| formula | space group | theory | remark | formation energy referenced to the Fm-3m phases of CaO and MgO [meV/atom] |
|---|---|---|---|---|
| CaMgO2 | No. 123 | PBE+D3 | - | 151.5 |
| CaMg3O4 | No. 221 | rigid-ion Morse (force field) | - | 140.5 |
| Ca3MgO4 | No. 221 | PET-OMAD-S (machine-learned potential) | doubtful: the cell and its end members may not have kept one structure | 94.25 |